{"formula": "a-SiO2 with a surface OH coverage of 4.1 per nm²", "case": "(1-ethyl-1,4-cyclohexadiene)(ethylbenzene)ruthenium adsorbed on a full inhibitor layer of bis(dimethylamino)dimethylsilane (bound by SiMe2(NMe2)2 + H* → SiC4H12N* + C2H7N; 2.1 per nm²), cell footprint 1.45 nm²", "xc": "transition-state theory on r2SCAN+rVV10", "remark": "not checked against measurements; one patch of a glass that a learned potential made; the slab has a lower form; with estimated vibrations", "Arrhenius E_des for intact molecular desorption at 250 °C [eV]": 0.75, "log10 A (s⁻¹), molecular desorption, 250 °C": 19.1, "log10 of the rate coefficient for molecular desorption in s⁻¹ at 150 °C": 10.2, "log10 of the rate coefficient for molecular desorption in s⁻¹ at 250 °C": 11.9, "log10 of the rate coefficient for molecular desorption in s⁻¹ at 350 °C": 13.0}
{"formula": "amorphous Si3N4 with 4.3 NH2 and 4.3 NH per nm²", "case": "RuO4 adsorbed on a full inhibitor layer of trichloro(propyl)silane (bound by Si(nPr)Cl3 + H* → SiC3H7Cl2* + HCl; 2.6 per nm²), less one molecule per cell,, 1.16 nm² cell", "xc": "transition-state theory on optB88-vdW//r2SCAN+rVV10", "remark": "not checked against measurements; one patch of a glass that a learned potential made; the slab has a lower form; with estimated vibrations", "Arrhenius E_des for intact molecular desorption at 250 °C [eV]": 0.50, "log10 of the rate coefficient for molecular desorption in s⁻¹ at 150 °C": 9.4, "log10 of the rate coefficient for molecular desorption in s⁻¹ at 250 °C": 10.5, "log10 of the rate coefficient for molecular desorption in s⁻¹ at 350 °C": 11.3}
{"formula": "clean (110) surface of tungsten", "case": "tricarbonyl(2,3-dimethylbutadiene)ruthenium adsorbed, cell footprint 1.13 nm²", "xc": "transition-state theory on optB88-vdW//r2SCAN+rVV10", "remark": "not checked against measurements", "Arrhenius E_des for intact molecular desorption at 250 °C [eV]": 4.76, "log10 of the rate coefficient for molecular desorption in s⁻¹ at 150 °C": -35.0, "log10 of the rate coefficient for molecular desorption in s⁻¹ at 250 °C": -24.1, "log10 of the rate coefficient for molecular desorption in s⁻¹ at 350 °C": -16.8, "log10 of the rate coefficient for molecular desorption in s⁻¹ at 450 °C": -11.5}